When an extra Ni atom in amorphous La2O3 (charge 0, mean over cells' lowest sites) is calculated with r²SCAN+rVV10 on r²SCAN geometries (remark: not checked against measurements; a learned potential made the glass; charge or spin leaves the guest in some cells; the glass settled further in some cells), the heat of solution relative to bulk Ni is 0.95 eV and the solution energy with a gas-phase Ni atom as reference is -3.89 eV.
We ran r²SCAN on a gallium dopant on a titanium site in hexagonal Ti2AlN (P63/mmc) (remark: not checked against measurements) and found that its heat of solution of gallium (references: bulk Ga and bulk Ti) is 3.24 eV.